DFT results

[B3LYP-D4/C-PCM] second transition state in the aqueous cleavage of the Si-O bond of Si(OSiH3)F2-OSiH3 (a cluster model of SiO2) by F⁻ with NH4⁺, 3 further explicit waters, etchant at 1 mol/L, its parts already together, associative path; at this point: Si-O forms: Si(central)–O(leaving) bond length = 1.700 Å, magnitude of the unstable-mode frequency = 74 cm⁻¹, forming Si–O bond distance = 2.685 Å, attack angle relative to the bond to the leaving group = 78 deg
[B3LYP-D4/C-PCM] first transition state in the aqueous cleavage of the Si-O bond of Si(OH)2-O in the ring Si(OH)2O(SiH2O)2 (a cluster model of strained SiO2) by HF2⁻, 3 further explicit waters, etchant at 1 mol/L, associative path; at this point: Si-F forms: Si(central)–O(leaving) bond length = 1.684 Å, magnitude of the unstable-mode frequency = 147 cm⁻¹, forming Si–F bond distance = 2.182 Å, attack angle relative to the bond to the leaving group = 177 deg
[B3LYP-D4/C-PCM] first transition state in the aqueous cleavage of the Si-O bond of Si(OH)F2-OSiH3 (a cluster model of SiO2) by HF with H3PO4, 3 further explicit waters, etchant at 1 mol/L, its parts already together, associative path; at this point: Si-F forms and H transfer: Si(central)–O(leaving) bond length = 1.614 Å, magnitude of the unstable-mode frequency = 187 cm⁻¹, forming Si–F bond distance = 2.270 Å, attack angle relative to the bond to the leaving group = 82 deg
[B3LYP-D4/C-PCM] intermediate formed during Si–O scission of Si(OSiH3)3-OH (SiO2 model cluster) by H2F3⁻ in water, 3 further explicit waters, etchant at 1 mol/L, associative path; at this point: adduct: Si(central)–O(leaving) bond length = 1.848 Å, Si–F distance to the incoming group = 1.732 Å, angle subtended at the central atom by the added group and the leaving group = 178 deg
[B3LYP-D4/C-PCM] intermediate in the aqueous cleavage of the Si-O bond of Si(OH)3-OB(OH)2 (a cluster model of borosilicate glass) by acid hydrolysis with H3O⁺, 3 further explicit waters, etchant at 1 mol/L, associative path; at this point: adduct: Si(central)–O(leaving) bond length = 2.018 Å
[B3LYP-D4/C-PCM] intermediate in the aqueous cleavage of the Si-O bond of SiH(SiH3)2-OH (a cluster model of silicon) by HF2⁻, 3 further explicit waters, etchant at 1 mol/L, associative path; at this point: adduct: Si(central)–O(leaving) bond length = 1.887 Å, Si–F distance to the incoming group = 1.806 Å, angle subtended at the central atom by the added group and the leaving group = 176 deg
[B3LYP-D4/C-PCM] the third transition state in the aqueous cleavage of the Si-O bond of Si(OH)2F-OSiH3 (a cluster model of SiO2) by H2SO4, 3 further explicit waters, etchant at 1 mol/L, its parts already together, associative path; at this point: Si-O breaks: Si(central)–O(leaving) bond length = 2.221 Å, magnitude of the unstable-mode frequency = 119 cm⁻¹
[B3LYP-D4/C-PCM] first intermediate in the aqueous cleavage of the Si-O bond of Si(OH)F2-OSiH3 (a cluster model of SiO2) by water (helped by HF), 3 further explicit waters, etchant at 1 mol/L, associative path; at this point: adduct: Si(central)–O(leaving) bond length = 1.643 Å
[B3LYP-D4/C-PCM] transition state 1 of the reaction in which water, aided by NH3, splits the Si–O bond of the SiO2 cluster model Si(OSiH3)F2-OSiH3 in aqueous solution, 3 further explicit waters, etchant at 1 mol/L, associative path; at this point: Si-O forms and H transfer: Si(central)–O(leaving) bond length = 1.608 Å, magnitude of the unstable-mode frequency = 171 cm⁻¹, forming Si–O bond distance = 2.315 Å, attack angle relative to the bond to the leaving group = 83 deg
[ωB97X-D3(BJ)] intermediate of the gas-phase reaction Al(CH3CH(CH3)O)(CH3)2 + Si(OH)3(Si(OH)3) → Al(Si(OH)3)(CH3)2 + Si(OH)3(OCH(CH3)2), singlet, whose only reacting bonds are the old Al-O and the new Si-O; second reactant: a molecular model of an oxygen vacancy, which is an Si-Si bond; surface modeled: silica: Si–O separation for the bond created by the reaction = 1.71 Å, Mayer bond order of the new Si–O bond made by the reaction = 0.87
[B3LYP-D4/C-PCM] second intermediate in the aqueous cleavage of the Si-O bond of SiF3-OSi(NH2)3 (a cluster model of silicon oxynitride) by OH⁻, 3 further explicit waters, etchant at 1 mol/L, associative path; at this point: adduct: Si(central)–O(leaving) bond length = 1.644 Å
[B3LYP-D4/C-PCM] the second intermediate in the aqueous cleavage of the Si-O bond of Si(OH)3-OAl(OH)3⁻ (a cluster model of a silicate of Al) by H3PO4, 3 further explicit waters, etchant at 1 mol/L, associative path; at this point: adduct: Si(central)–O(leaving) bond length = 2.006 Å
[B3LYP-D4/C-PCM] second transition state in the aqueous cleavage of the Si-O bond of Si(OH)3-OB(OH)2 (a cluster model of borosilicate glass) by acid hydrolysis with H3O⁺, 3 further explicit waters, etchant at 1 mol/L, associative path; at this point: Si-O breaks and H transfer: Si(central)–O(leaving) bond length = 2.051 Å, magnitude of the unstable-mode frequency = 567 cm⁻¹
[B3LYP-D4/C-PCM] intermediate in the aqueous cleavage of the Si-O bond of SiH-O at a corner of the cage Si4O6, whose other corners bear H (a cluster model of hydrogen silsesquioxane) by HF, 3 further explicit waters, etchant at 1 mol/L, associative path; at this point: adduct: Si(central)–O(leaving) bond length = 1.714 Å, Si–F distance to the incoming group = 1.774 Å, angle subtended at the central atom by the added group and the leaving group = 90 deg
[B3LYP-D4/C-PCM] first intermediate in the aqueous cleavage of the Si-O bond of Si(OH)2F-OSi(OH)3 (a cluster model of SiO2) by water (helped by H3PO4), 3 further explicit waters, etchant at 1 mol/L, associative path; at this point: adduct: Si(central)–O(leaving) bond length = 1.646 Å
[B3LYP-D4/C-PCM] aqueous-phase Si(OSiH3)3-OH, bond at the dash intact, prior to any attack: Si(central)–O(leaving) bond length = 1.630 Å
[B3LYP-D4/C-PCM] second transition state in the aqueous cleavage of the Si-O bond of Si(OH)3-OAs(OH)2 (a cluster model of arsenic-doped oxide) by F⁻, 3 further explicit waters, etchant at 1 mol/L, associative path; at this point: Si-O breaks: Si(central)–O(leaving) bond length = 2.295 Å, magnitude of the unstable-mode frequency = 177 cm⁻¹
[B3LYP-D4/C-PCM] transition state in the aqueous cleavage of the Si-O bond of Si(CH3)2(OH)-OSi(OH)3 (a cluster model of a low-k organosilicate) by HF2⁻, 3 further explicit waters, etchant at 1 mol/L, direct path with no adduct; at this point: Si-F forms, Si-O breaks and H transfer: Si(central)–O(leaving) bond length = 1.753 Å, magnitude of the unstable-mode frequency = 155 cm⁻¹, forming Si–F bond distance = 2.373 Å, attack angle relative to the bond to the leaving group = 169 deg
[ωB97X-D3(BJ)] the gas-phase reaction Si(OCH3)3(CH2CH2CH3) + SiH(OSiH3)3 → Si(OCH3)2(CH2CH2CH3)(Si(OSiH3)3) + CH3OH, second reactant: a molecular model of a hydride; surface modeled: silica: length of the reacting Si–O bond in the first reactant = 1.64 Å, first-reactant Mayer bond order for the Si–O bond that undergoes reaction = 1.21, q_Hirshfeld(Si) in the first reactant = 0.51 e, r(H-Si) for the reacting bond of reactant 2 = 1.47 Å, H–Si Mayer bond order in the second reactant (reacting bond) = 0.97
[ωB97X-D3(BJ)] first-order saddle point on the gas-phase potential energy surface for H2O + Si(NH2)(OSiH3)3 → NH3 + Si(OH)(OSiH3)3, singlet path; second reactant: a molecular model of an amino group on oxide; surface modeled: silicon oxynitride: forming Si–O bond length = 2.30 Å, BO_Mayer(Si–O) of the forming bond = 0.26
[B3LYP-D4/C-PCM] intermediate in the aqueous cleavage of the Si-O bond of Si(OCH2CH3)3-OCH2CH3 by acid hydrolysis with H3O⁺, 3 further explicit waters, etchant at 1 mol/L, associative path; at this point: adduct: Si(central)–O(leaving) bond length = 1.847 Å
[B3LYP-D4/C-PCM] the intermediate in the aqueous cleavage of the Si-O bond of Si(OH)3-OSiH3 (a cluster model of SiO2) by OH⁻, 4 further explicit waters, etchant at 1 mol/L, associative path; at this point: adduct: Si(central)–O(leaving) bond length = 1.793 Å
[B3LYP-D4/C-PCM] third transition state in the aqueous cleavage of the Si-O bond of SiF2-O in the ring SiF2O(SiH2O)3 (a cluster model of SiO2) by F⁻, 3 further explicit waters, etchant at 1 mol/L, associative path; at this point: 3 H transfers: Si(central)–O(leaving) bond length = 1.835 Å, magnitude of the unstable-mode frequency = 500 cm⁻¹
[B3LYP-D4/C-PCM] intermediate in the aqueous cleavage of the Si-O bond of Si(OH)3-OB(OH)3⁻ (a cluster model of borosilicate glass) by OH⁻, 3 further explicit waters, etchant at 1 mol/L, associative path; at this point: adduct (remark: continuum solvation is poor at so high a charge): Si(central)–O(leaving) bond length = 1.662 Å